DFT results

Ge1 S4 Zn2 (space group I-42m, tetragonal) by DFT (r2SCAN) -> bulk elastic modulus 48 GPa